First-principles data

HSE06 on r2SCAN geometries gives a Zn atom (neighbours O at 1.85, 1.90 and 2.02 Å; H at 1.66 Å; nearest metal Zn at 2.81 Å; 1.62 Å from the defect) at an O vacancy holding one H (charge -1; as H on metal; the missing O was bonded to 1 In, 1 Ga and 2 Zn; nearest metals Zn at 1.6 Å, Zn at 1.9 Å, Ga at 2.2 Å, In at 2.6 Å and Ga at 3.0 Å) in amorphous phase of InGaZnO4 (3 K/ps quench) (remark: such values missed their lab check; a learned potential made the glass; metals trap two of the electrons, and in HSE06 such forms are almost never as stable as charge +1) a ⁶⁷Zn quadrupole coupling C_Q (eQV_zz/h) of -28.4 MHz and a quadrupolar asymmetry of 0.29.
transition-state theory on HSE06-D3(BJ)//r2SCAN+rVV10 gives the reaction O-H* + HfCl4 → O-HfCl3* + HCl on hydroxylated hexagonal La2O3(0001) slab with a surface OH concentration of 10.0 nm⁻² (supercell area 1.20 nm², p_gas = 10 Pa) (remark: r2SCAN+rVV10 missed its lab check on sticking probabilities; a higher saddle may lie on the way; other bonds change too; the saddle may be that of another motion; the slab has a lower form; the surface has many forms, and lower ones may exist; with estimated vibrations) a log10 of the back-reaction rate constant in s⁻¹ at 250 °C of 10.7 and a log10 of the reactive sticking probability at 250 °C of 0.0.
r2SCAN + harmonic transition-state theory gives a Si₂Ge≡Ge• centre near the SiO2/relaxed Si0.5Ge0.5(001) interface (0.9 Å into the Si0.5Ge0.5 from interface 1, total charge +1, reaction: Ge-H + H in a bond of the channel → bare Ge + H2) (remark: one path at one site in one model; only H's modes are counted; no tunnelling; the same calculation in HSE06 missed its lab check) a hydrogen-to-deuterium isotope effect on the forward reaction rate at 125 °C of 3.1, a hydrogen-to-deuterium isotope effect on the forward reaction rate at 400 °C of 2.0, a deuterium kinetic isotope effect (kH/kD) for the backward reaction at 125 °C of 4.1 and a deuterium kinetic isotope effect (kH/kD) for the backward reaction at 400 °C of 2.7.
ωB97M-V//PBE0-D3(BJ) predicts that the gas-phase reaction LaCl3 + NH3 → LaCl2(NH2) + HCl (remark: not checked against measurements) has a ΔH(298 K) of reaction of 117.4 kJ mol⁻¹, a Gibbs free energy of reaction at 298 K and 1 bar of 116 kJ mol⁻¹, a Gibbs free energy of reaction at 500 K and 1 bar of 114 kJ mol⁻¹ and a Gibbs free energy of reaction at 700 K and 1 bar of 112 kJ mol⁻¹.
optB88-vdW//rev-vdW-DF2 gives Al(Me-amd)(CH3) adsorbed on Co(0001) (Me-amd: N,N'-dimethylacetamidinate) (remark: the same calculation in rev-vdW-DF2 missed its lab check) an E_f (vs. Al(s), CH4(g), NH3(g), H2(g)) of 2.01 eV.
HISS gives a Si dangling bond (backed by two Si and one O) near the interface of SiO2 on Si(001) under 1.5% biaxial tension (0.7 Å into the Si from interface 2, total charge 0, reaction: Si• + H2 → Si-H + H) (remark: one path at one site in one model; the released atom ends up bonded, not free; the same calculation in HSE06 missed its lab check) a ΔEIS vs. DB⁰ + H2(g) of 0.53 eV, a relative energy of the transition state (zero: separated neutral dangling bond and H2 gas molecule) of 1.20 eV and a ΔE_rxn (separated reactants → separated products) of 1.09 eV.
r²SCAN gives Ge_Si–N_Si in diamond cubic Si (Fd-3m, #227) (lowest-energy configuration for each charge state) a defect relaxation volume in charge state -1 at EF = E_VBM of -19.7 Å³, a relaxation volume in charge state -1 with the Fermi level at the conduction band minimum of -16.9 Å³, a biaxial strain coefficient of the formation energy ((001) plane, tensile strain positive) in charge state -1, Fermi energy at the valence-band maximum of 151 meV/%, a minimum ∂E_form/∂ε over orientations, uniaxial tension along [110] with lateral relaxation, charge state -1, Fermi level at Ev of -3 meV/% and a max. dE_f/dε over orientations (uniaxial stress ∥ [110], tensile ε > 0, q = -1, EF = E_VBM) of 144 meV/%.
r2SCAN on r2SCAN+rVV10 geometries gives an F atom (bonded to 2 Ti of the surface) of reacted F2 (split into 2 × F (on Ti)) on clean anatase-TiO2(101) slab (coverage 0.86 × 10¹⁴ cm⁻²) (remark: other products may be lower) a F Bader charge (ground state) of -0.70 e, a Bader charge on core-ionised F, counting the hole's positive charge of 0.00 e and a screening electrons gained by the adsorbate with the core hole (Bader count, which overstates charge transfer) of 0.28.
r2SCAN ΔSCF on r2SCAN+rVV10 geometries predicts that an N atom (in C6H18HfN3; bonded to 2 C and Hf) of the adsorbed product of the step Hf(NMe2)4 → Hf(NMe2)3* + NMe2* on pristine Ir(111) (coverage 0.98 × 10¹⁴ cm⁻²) (remark: not checked against measurements; the product may have lower forms; the hole is probably overscreened in this small cell) has a N 1s core-level shift relative to N bonded to 2 C and Hf in gas-phase Hf(NMe2)4 (adsorbate-free surface's work function added) of 0.59 eV and a final-state (screening) part of the N 1s shift (relative to N bonded to 2 C and Hf in gaseous Hf(NMe2)4, after adding the adsorbate-free surface's work function) of -1.58 eV.
transition-state theory on r2SCAN+rVV10 predicts that dicarbonyl(methylcyclopentadienyl)(nitrosyl)molybdenum adsorbed on a full inhibitor layer of aniline (bound by aniline + OH* → C6H6N* + H2O; 4.5 per nm²) on amorphous Al2O3 with 7.2 OH/nm² (supercell area 1.11 nm², p_gas = 10 Pa) (remark: not checked against measurements; one patch of a glass that a learned potential made; the slab has a lower form; with estimated vibrations) has a log10 of the equilibrium site occupancy (fraction of sites) by the intact molecule at 250 °C, neglecting reactions of -9.1.
rev-vdW-DF2 on r2SCAN+rVV10 geometries gives one Ti atom on free-standing monolayer 1H-MoTe2 with one Mo vacancy (remark: not checked against measurements; the top is a crossing of two electronic states; leaving the opening costs more) an energy barrier for passing through the monolayer from its lowest-energy site of 5.41 eV.
r2SCAN+rVV10 gives atomic H adsorbed on a free monolayer of WS2 (coverage 0.72 per nm²) (remark: not checked against measurements) an E_ads (negative for stable adsorption) of -0.46 eV and a ΔE_ads relative to ½ H2(g) of 1.88 eV.
transition-state theory on rev-vdW-DF2//r2SCAN+rVV10 predicts that the reaction HfCl4 → HfCl3* + Cl* on wurtzite-structure (B4) CoO(0001) with 5.7 bridging OH per nm², standing in for the native oxide of cobalt (supercell area 1.40 nm², p_gas = 10 Pa) (remark: this method missed its lab check on sticking probabilities; this method nearly closes the oxide's gap) has a log10 of the back-reaction rate constant in s⁻¹ at 250 °C of 5.0 and a log10 of the reactive sticking probability at 250 °C of 0.0.
LDA on r2SCAN+rVV10 geometries gives a substrate-free HfO2 film with a thickness of 6 cation layers, cut parallel to the (001) plane of the polar Pca21 crystal (polar axis [001], 1×2 slab with 2 OH⁻ added to the positively poled face and 2 H⁺ to the negatively poled face, 2 Hf replaced by In and 1 O removed per 52 Å² cell, In in the outermost cation layer of the positively poled face) (remark: not checked against measurements; includes a lasting rearrangement of the host; sensitive to the arrangement of H) a dopant-induced shift in the vacuum-level step ΔE_vac (P+ surface minus P− surface) of 0.67 eV.
r2SCAN+rVV10 gives the reaction Al-O + H2O → Al-OH + H-O of one molecule with one Al-O bond in MgAl2O4 (amorphous) (at a typical 1.78 Å bond making Al–O–Al angles of 112° and 117°, target Al bonded to 4 O, leaving O to 3 Al) (remark: barely checked against measurements; a learned potential made the glass; other bonds change too; probably about 0.2 eV too low, to judge by coupled cluster on molecules; the search is unsure in glasses with a metal; the attacked bond doesn't fully break; a higher saddle may lie on the way) an E(TS) − E(free molecule) − E(empty glass) of 1.35 eV.
PBEsol predicts that chlorine displaced off-center from the gold lattice site in AuAl (P2_1/m, #11) (Au 2e site, nearest neighbor Al at 2.59 Å, β = 92°) (remark: not checked against measurements) has a formation energy relative to the most stable Cl site in the extreme Au-rich limit, where a native defect has zero formation energy of 0.25 eV, a formation energy relative to the most stable Cl site in the extreme Al-rich limit, where a native defect has zero formation energy of 0.25 eV and a formation energy relative to the most stable Cl site, at the midpoint of the chemical potential range of 0.25 eV.